Calculated properties

Within PBE+D3(BJ), the neutral point defect S_W in NbWS4 [Pmma] (24-atom cell) (remark: doubtful: the average over energy may be far from the value at the Fermi level itself, and can even change the other way) is found to have a DOS near E_F (about ±0.4 eV) of 0.367 states/eV per atom. Within r²SCAN+D4, InGaN2 [P4/mmm] (remark: doubtful) is found to have a DOS near E_F (about ±0.4 eV) of 0.059 states/eV per atom. PtPdNi2SiGe3 [Pm] was studied in r²SCAN, where its DOS near E_F (about ±0.4 eV) equals 0.333 states/eV per atom and its mixing enthalpy with respect to Pm PtPdNi2Ge4 and Pm PtPdNi2Si4 equals 7.675 meV per atom. The point defect Mg_Ag in AgLi5AlSn [R3m] (1 in 4) was studied in PBE, where its DOS near E_F (about ±0.4 eV) equals 0.324 states/eV per atom.